ordered Sc0.8In0.2N(110) (I4/mmm, tetragonal), 4.6 Å film by PBE => E_surf 1.02 J m-2